* ordered Ba2As0.5P0.5 [P4/mmm], (101) surface plane, film thickness 17.6 Å: GGA-PBEsol surface energy per unit area 0.4 J m⁻²
* Ta3Mo2 [I4/mmm], (110) surface plane, film thickness 6.8 Å: GGA-PBEsol surface energy per unit area 2.9 J m⁻²
* TaCo [P6_3/mmc], (10-10) surface plane, film thickness 12.9 Å: r2SCAN+rVV10 surface energy per unit area 3.4 J m⁻²
* corundum-type In2O3, (11-20) surface plane, film thickness 11.0 Å: r2SCAN+rVV10 surface energy per unit area 1.7 J m⁻²